Calculated properties

## BaSrMgTe₃ (Cmcm, orthorhombic), on the lattice of BaCaMgTe3
DFT (PBEsol) results
remark: without LO-TO splitting
highest Γ-point phonon frequency: 270 1/cm

## MgZnS2 (R3m), on the lattice of MgZnSe2
HSE06+BSE results
refractive index at 589 nm including excitonic effects: 2.533

## Hf$_3$O$_8$Zr (P$\bar{4}$3m)
r2SCAN meta-GGA results
atomic volume: 11 Å³ per atom

## BaLa$_2$Se$_4$ (Fd$\bar{3}$m)
r²SCAN+D3(BJ) results
one-third of the trace of the high-frequency dielectric tensor: 4.863
orientationally averaged refractive index in the long-wavelength limit: 2.205
double refraction (n$_e$ − n$_o$): 0.000

## Zn2GeTe4 (I-42m), -0.75% uniaxial strain along [100]
HSE06 hybrid DFT results
remark: without LO-TO splitting
highest Γ-point phonon frequency: 233 1/cm

## AlY$_3$ (Pm$\bar{3}$m)
AM05 results
atomic volume: 26 Å³ per atom

## In4AlN5 (R3m), -4.5% uniaxial strain along [1-100], other dimensions held
HISS results
theoretical direct gap E$_g$,dir: 1.770 eV
strain-induced change in total energy: 25.99 meV per atom
applied uniaxial stress (σ > 0 for tension): -13.29 GPa

## CdI2-type Te$_2$V, biaxial ε$_∥$ = -3%, (0001) plane
DFT-LDA results
remark: doubtful
lowest ω$_{opt}$(Γ) (< 0 if imaginary): 109.2 1/cm